## amorphous SiO2 with 4.1 OH per nm², reaction O-[C3H9Si]* + HfCl4 → O-HfCl3* + [C3H9Si]Cl at a full inhibitor layer of (dimethylamino)trimethylsilane (bound by SiMe3(NMe2) + H* → SiC3H9* + C2H7N; 2.8 per nm²), 1.45 nm² cell
r²SCAN+rVV10 results
remark: one patch of a glass that a learned potential made; the slab has a lower form
Bader charge of the reacting O atom at the transition state: -1.54 e
Bader charge of the reacting Si atom at the transition state: 2.82 e
Bader charge of the reacting Hf atom at the transition state: 2.55 e
Bader charge of the reacting Cl atom at the transition state: -0.66 e

## aminated monoclinic HfO2(001), with 3.8 bridging NH2 and 3.8 bridging OH per nm², etch step *Hf + *OH + HCl(g) → *Hf-Cl + H2O(g) (HCl turning OH into H2O), surface area of 1.06 nm² per cell
r²SCAN+rVV10 results
remark: the surface is metastable, as it has a lower form
Bader charge of the reacting O atom at the transition state: -1.31 e
Bader charge of the reacting Cl atom at the transition state: -0.57 e
Bader charge of the reacting H atom at the transition state: 0.47 e